HF attack on SiH$_{3}$-OH in water with cleavage of the Si-O bond, 3 further explicit waters, etchant at 1 mol/L, associative path by DLPNO-CCSD(T)/CBS//B3LYP-D4 plus ωB97M-V/SMD solvation (remark: this method missed its lab check) => Gibbs free energy of the reactant complex relative to the separated reactants at 25 °C 18.5 kJ/mol, Gibbs free energy of the first intermediate (adduct) relative to the separated reactants at 25 °C 65.0 kJ/mol, second-intermediate free energy referenced to the free reactants (adduct, 25 °C) 9.1 kJ/mol, relative free energy of the product complex (PC) at 25 °C, with the sum of the isolated reactants set to zero 8.2 kJ/mol
the aqueous cleavage of the Ge-O bond of GeH2(GeH3)-OH (a cluster model of germanium) by H3PO4, 3 further explicit waters, etchant at 1 mol/L, associative path by r2SCAN-D4/SMD//B3LYP-D4 (remark: this method missed its lab check) => Gibbs free energy of the reactant complex relative to the separated reactants at 25 °C 14.1 kJ/mol, relative Gibbs energy of TS1 (Ge-O bond forming and H transfer, 25 °C, separated reactants taken as zero) 43.9 kJ/mol, G(adduct intermediate) − G(separated reactants) at 25 °C 11.7 kJ/mol, relative free energy of the product complex (PC) at 25 °C, with the sum of the isolated reactants set to zero -3.8 kJ/mol
aqueous reaction Si(NH$_{2}$)$_{3}$-NHSiH$_{3}$ + H$_{3}$PO$_{4}$ + H$_{3}$O⁺ (Si–N cleavage, silicon nitride cluster model), 3 further explicit waters, etchant at 1 mol/L, its parts already together, associative path by LC-ωPBE-D3(BJ)/SMD//B3LYP-D4 (remark: this method missed its lab check) => Gibbs free energy of the reactant complex relative to the separated reactants at 25 °C -54.9 kJ/mol, ΔG$_{TS1}$ relative to the sum of the isolated reactants (Si–O bond making, T = 25 °C) -39.1 kJ/mol, Gibbs free energy of the first intermediate (adduct) relative to the separated reactants at 25 °C -119.1 kJ/mol, ΔG of TS2 vs. separated reactants (H transfer, 25 °C) -104.9 kJ/mol, second-intermediate free energy referenced to the free reactants (adduct, 25 °C) -114.9 kJ/mol, ΔG(TS3, Si–O formation) vs. separated reactants at 25 °C -90.8 kJ/mol
Si-C cleavage by HF(aq) in Si(CH$_{2}$SiH$_{3}$)$_{2}$(OH)-CH$_{2}$SiH$_{3}$ (cluster model for SiC or SiCO), 3 further explicit waters, etchant at 1 mol/L, dissociative path by ωB97M-V/SMD//B3LYP-D4 (remark: this method missed its lab check) => Gibbs free energy of the reactant complex relative to the separated reactants at 25 °C 19.6 kJ/mol, relative Gibbs free energy of transition state 1 (H transfer, 25 °C, separated reactants = 0) 149.3 kJ/mol, ΔG(IM1) vs. separated reactants (bond intact, 25 °C) 138.6 kJ/mol, G$_{rel}$ of Int2 (bond cleaved without replacement, T = 25 °C, isolated reactants as zero) 117.5 kJ/mol, relative free energy of the product complex (PC) at 25 °C, with the sum of the isolated reactants set to zero -88.5 kJ/mol
hydrolytic Si–Si scission of SiH$_{2}$(OH)-Si(SiH$_{3}$)(GeH$_{3}$)$_{2}$, a cluster model for SiGe, in water, 3 further explicit waters, in pure water, direct path with no adduct by ωB97M-V/C-PCM//B3LYP-D4 (remark: this method missed its lab check) => Gibbs free energy of the reactant complex relative to the separated reactants at 25 °C 26.1 kJ/mol, Gibbs energy of the first transition state relative to the separated reactants (Si-O forms, Si-Si breaks and 2 H transfers, 25 °C) 89.1 kJ/mol, intermediate free energy referenced to the free reactants (bond broken, entering group bonded to the centre, 25 °C) 60.8 kJ/mol, ΔG of TS2 vs. separated reactants (H transfer, 25 °C) 59.0 kJ/mol, relative free energy of the product complex (PC) at 25 °C, with the sum of the isolated reactants set to zero -65.7 kJ/mol
the aqueous cleavage of the Ge-F bond of [GeF5-F]²⁻ by water, 3 further explicit waters, in pure water, dissociative path by PBE0-D3(BJ)/SMD//B3LYP-D4 (remark: this method missed its lab check; continuum solvation is poor at so high a charge) => Gibbs free energy of the reactant complex relative to the separated reactants at 25 °C 6.2 kJ/mol, Gibbs energy of the first transition state relative to the separated reactants (Ge-F breaks, 25 °C) 87.6 kJ/mol, ΔG(intermediate) vs. separated reactants (bond broken, site left vacant, 25 °C) 80.1 kJ/mol, relative free energy of the product complex (PC) at 25 °C, with the sum of the isolated reactants set to zero 28.1 kJ/mol
hydrolytic cleavage by H$_{3}$O⁺(aq) of the Si–O bond in SiF$_{3}$-OSi(NH$_{2}$)$_{3}$ (a molecular model of SiO_xN_y), 3 further explicit waters, etchant at 1 mol/L, associative path by LC-ωPBE-D3(BJ)/SMD//B3LYP-D4 (remark: this method missed its lab check) => Gibbs free energy of the reactant complex relative to the separated reactants at 25 °C -3.1 kJ/mol, Gibbs free energy of the first intermediate (adduct) relative to the separated reactants at 25 °C -13.0 kJ/mol, second-intermediate free energy referenced to the free reactants (adduct, 25 °C) -30.6 kJ/mol, ΔG(separated reactants → H-transfer TS3) at 25 °C -3.0 kJ/mol, Gibbs energy ΔG at 25 °C of the third intermediate (an adduct) referenced to infinitely separated reactants -1.4 kJ/mol, ΔG$_{TS4}$ relative to the sum of the isolated reactants (Si-O scission, T = 25 °C) 4.5 kJ/mol
W-O bond breaking by H2O, with assistance from NH$_{3}$, in the water-solvated WO$_{2}$(OH)-OWO$_{2}$OH cluster model of WO$_{3}$, 3 further explicit waters, etchant at 1 mol/L, hydrolysis by LC-ωPBE-D3(BJ)/SMD//B3LYP-D4 (remark: this method missed its lab check; includes the metal's uptake of water; the metal may hold too few waters; forms with a further bridge, which can be much lower, were left out) => Gibbs free energy of the reactant complex relative to the separated reactants at 25 °C -87.7 kJ/mol, Gibbs free energy of activation for W–O bond cleavage at 25 °C relative to the separated reactants -36.1 kJ/mol, relative free energy of the product complex (PC) at 25 °C, with the sum of the isolated reactants set to zero -49.4 kJ/mol
the aqueous cleavage of the Si-N bond of Si(NH2)2(OH)-N(SiH3)2 (a cluster model of silicon nitride) by OH⁻, 3 further explicit waters, etchant at 1 mol/L, associative path by DLPNO-CCSD(T)/CBS//B3LYP-D4 plus ωB97M-V/SMD solvation (remark: this method missed its lab check) => Gibbs free energy of the reactant complex relative to the separated reactants at 25 °C -9.3 kJ/mol, ΔG$_{TS1}$ relative to the sum of the isolated reactants (Si–O bond making, T = 25 °C) 55.2 kJ/mol, G(adduct intermediate) − G(separated reactants) at 25 °C 24.4 kJ/mol, Gibbs energy at 25 °C of the second transition state, where the silicon–nitrogen bond breaks, referenced to infinitely separated reactants 52.3 kJ/mol, relative free energy of the product complex (PC) at 25 °C, with the sum of the isolated reactants set to zero -22.9 kJ/mol
aqueous Ge-Te scission with HBr as the etching species (GeH$_{2}$(OH)-TeGeH$_{3}$ cluster for GeTe), 3 further explicit waters, etchant at 1 mol/L, its parts already together, direct path with no adduct by ωB97M-V/C-PCM//B3LYP-D4 (remark: this method missed its lab check) => Gibbs free energy of the reactant complex relative to the separated reactants at 25 °C 21.4 kJ/mol, relative free energy of the product complex (PC) at 25 °C, with the sum of the isolated reactants set to zero 54.5 kJ/mol
Si–O bond cleavage in SiH(OSiH$_{3}$)$_{2}$–OSiH$_{3}$ (hydrogen silsesquioxane cluster model) by F⁻ in aqueous solution, 3 further explicit waters, etchant at 1 mol/L, associative path by PBE0-D3(BJ)/SMD//B3LYP-D4 (remark: this method missed its lab check) => Gibbs free energy of the reactant complex relative to the separated reactants at 25 °C 44.5 kJ/mol, G(adduct intermediate) − G(separated reactants) at 25 °C 37.2 kJ/mol, Gibbs energy at 25 °C of the second transition state, where the silicon–oxygen bond breaks, referenced to infinitely separated reactants 71.3 kJ/mol, relative free energy of the product complex (PC) at 25 °C, with the sum of the isolated reactants set to zero 42.0 kJ/mol
the aqueous cleavage of the Ge-Si bond of Ge(OSiH3)2(SiH3)-SiH3 (a cluster model of SiGe under its native oxide) by HF2⁻, 3 further explicit waters, etchant at 1 mol/L, associative path by PBE0-D3(BJ)/SMD//B3LYP-D4 (remark: this method missed its lab check) => Gibbs free energy of the reactant complex relative to the separated reactants at 25 °C 32.1 kJ/mol, Gibbs free energy of the first intermediate (adduct) relative to the separated reactants at 25 °C 36.1 kJ/mol, Gibbs free energy of the second intermediate (bond cleaved, new group on the central atom) relative to the separated reactants at 25 °C 137.0 kJ/mol, relative free energy of the product complex (PC) at 25 °C, with the sum of the isolated reactants set to zero -2.9 kJ/mol
aqueous cleavage of the In-N bond of [In(OH)3-NH2]⁻ (a cluster model of InN in an alkali) by H2O2 (keeping its O-O bond), 3 further explicit waters, etchant at 1 mol/L, a path on which the metal first binds the new group by ωB97M-V/C-PCM//B3LYP-D4 (remark: this method missed its lab check; includes the metal's uptake of water; the metal may hold too few waters) => Gibbs free energy of the reactant complex relative to the separated reactants at 25 °C -67.1 kJ/mol, ΔG‡(TS1) relative to separated reactants (In–O formation + 2 H transfers, 25 °C) -47.0 kJ/mol, relative free energy of the pre-cleavage intermediate carrying a new non-aqua ligand on the metal (25 °C, sum of isolated reactants set to zero) -64.8 kJ/mol, Gibbs energy at 25 °C of the second transition state, where the indium–nitrogen bond breaks, referenced to infinitely separated reactants -32.1 kJ/mol, relative free energy of the product complex (PC) at 25 °C, with the sum of the isolated reactants set to zero -41.0 kJ/mol
acid hydrolysis of the Si–O bond in the SiO$_{2}$ cluster model Si(OH)$_{3}$-OSiH$_{3}$ by aqueous H$_{3}$O⁺, no further explicit waters, etchant at 1 mol/L, associative path by LC-ωPBE-D3(BJ)/SMD//B3LYP-D4 (remark: this method missed its lab check; with so few waters the separated reactants lie too high, so the etchant seems too reactive) => Gibbs free energy of the reactant complex relative to the separated reactants at 25 °C -0.5 kJ/mol, ΔG$_{TS1}$ relative to the sum of the isolated reactants (Si–O bond making, T = 25 °C) 77.9 kJ/mol, G(adduct intermediate) − G(separated reactants) at 25 °C 49.8 kJ/mol, Gibbs energy at 25 °C of the second transition state, where the silicon–oxygen bond breaks, referenced to infinitely separated reactants 63.7 kJ/mol, relative free energy of the product complex (PC) at 25 °C, with the sum of the isolated reactants set to zero 28.5 kJ/mol
H$_{2}$F$_{3}$⁻ attack on cluster-modeled low-k organosilicate (Si(CH$_{3}$)$_{3}$-OSiH$_{3}$) in water with Si-O bond rupture, 3 further explicit waters, etchant at 1 mol/L, direct path with no adduct by LC-ωPBE-D3(BJ)/SMD//B3LYP-D4 (remark: this method missed its lab check) => Gibbs free energy of the reactant complex relative to the separated reactants at 25 °C 31.4 kJ/mol, G(TS) − G(separated reactants) for Si–F bond making, Si–O bond breaking and 2 H transfers at 25 °C 85.5 kJ/mol, relative free energy of the product complex (PC) at 25 °C, with the sum of the isolated reactants set to zero 29.9 kJ/mol
Cl$_{2}$ oxidation of the Ge–Ge linkage of GeH$_{2}$(GeH$_{3}$)-GeH$_{3}$ (a molecular model of germanium) in water, 3 further explicit waters, etchant at 1 mol/L, one-step oxidation by ωB97M-V/C-PCM//B3LYP-D4 (remark: this method missed its lab check) => Gibbs free energy of the reactant complex relative to the separated reactants at 25 °C 43.0 kJ/mol, Gibbs energy of the transition state relative to the separated reactants (2 Ge-Cl bonds form, Ge-Ge breaks and Cl-Cl breaks, 25 °C) 131.9 kJ/mol, relative free energy of the product complex (PC) at 25 °C, with the sum of the isolated reactants set to zero -244.9 kJ/mol